tetragonal RuPt6Zn in #123 by r2SCAN meta-GGA -> reflectivity at 450 nm 67 %, reflectivity at 550 nm 70 %, reflectivity at 633 nm 70 %, reflectivity at 650 nm 70 %
tetragonal WCr4 in #87 by r2SCAN meta-GGA -> calculated E_g^SOC 0.00 eV
monoclinic RbLiPbO3 in #11 by r2SCAN meta-GGA -> density of states effective mass for electrons 0.47 m_0, conduction-band effective DOS at room temperature 8.1e+18 per cm³, spacing of the two lowest CBs 1.52 eV, m_h* 5.4 m_0, DOS effective mass m*_DOS (holes) 7.8 m_0, N_V (300 K) 5.4e+20 per cm³
orthorhombic Sc5HfPd6 in #71 by r2SCAN meta-GGA -> lightness (L*) 70, CIE a* 9, color parameter b* 27, CIELAB chroma C* 29
YbZn13 in Fm-3c by r2SCAN meta-GGA -> formation energy from the elements -0.19 eV atom⁻¹
tetragonal Li2Pd5Sn in #139 by r2SCAN meta-GGA -> imaginary part of the interband dielectric function at 0.5 eV 71, imaginary part of the interband dielectric function at 0.75 eV 65, imaginary part of the interband dielectric function at 1 eV 40, imaginary part of the interband dielectric function at 1.25 eV 27, imaginary part of the interband dielectric function at 1.5 eV 19, imaginary part of the interband dielectric function at 2 eV 18
ScPt2Ga2 in P21/m by r2SCAN meta-GGA -> product of resistivity and electron mean free path along the least favourable axis 46.3 ×10⁻¹⁶ Ω m²
rhombohedral Ba3V(BO3)3 in #148 by r2SCAN+U -> formation energy from the elements -2.99 eV atom⁻¹